[r²SCAN+rVV10] cesium molybdenum phosphide Cs2Mo3P3 in P-6m2: largest principal value of ωp = 2.68 eV, ratio of the highest to the intermediate plasma energy ħω_p = 4.7
[r²SCAN, of the electrons alone, at long wavelengths] calcium palladium telluride Ca2PdTe in R-3m: n_max − n_min = 0.351, index of refraction = 3.571
[HSE06] InOI in Pmmn: calculated minimum vertical gap between the valence and conduction bands = 2.25 eV
[r²SCAN, initial state alone] LiTiIr2 intermetallic in I4/mmm, element: Ir: mean initial-state EB(Ir 4f7/2) = 59.54 eV, span of 4f7/2 core-level energies over all iridium sites without final-state effects = 0.14 eV